Calculated properties

A neutral missing W atom in MoWSeTe3 in P3m1 (24-atom simulation cell, with respect to the elemental phases) was studied in rev-vdW-DF2, where its ΔEf equals 2.27 eV. Within PBE, a neutral missing Sb atom in LaSbTe in P4/nmm (24-atom simulation cell, with respect to the elemental phases) (remark: doubtful) is found to have a ΔEf of 1.31 eV. Neutral Rh on the Nb site in Cr3Si-type RhNb3 (Rh-rich environment, 32 atoms per supercell) was studied in PBE, where its ΔEf equals -0.55 eV. Within PBEsol, a neutral Zn self-interstitial in Sn2ZnMgO6 in R3 (40-atom simulation cell, with respect to the elemental phases) is found to have a ΔEf of 2.99 eV. Within PBE, a neutral missing Si atom (site 2 of 4) in NbTiSi4 in Amm2 (30-atom simulation cell, with respect to the elemental phases) (remark: doubtful: it includes the strain energy of another functional's geometry) is found to have a ΔEf of -0.26 eV. Neutral As on the Ga site (4-fold site) in AlGaNAs in P3m1 (32-atom simulation cell, with respect to the elemental phases) was studied in PET-OMat-S (machine-learned potential), where its ΔEf equals 1.16 eV. A neutral C interstitial in Hf3TiN4 in I4/mmm (32-atom cell, from the pure elements) was studied in PBE, where its ΔEf equals 4.21 eV. A neutral Zr self-interstitial in ZrGeSb in P4/nmm (24-atom simulation cell, with respect to the elemental phases) was studied in LDA, where its ΔEf equals 1.84 eV.